First-principles data

monoclinic hafnium dioxide (space group P21/c, monoclinic), Se replacing O, on the O site with 4 Hf neighbours at a mean 2.20 Å, net spin 0 μB at charge +4 and 1 μB at charge +3, in a metastable form at charge +3 by DD-r²SCAN (remark: it has rearranged away from the named sites; one charge is never the lowest (negative U); an unsure charge correction; the host also self-traps holes; such values missed their lab check) → spectral width of the emission at T = 0 K (h⁺ capture, initial q = +3) 0.58 eV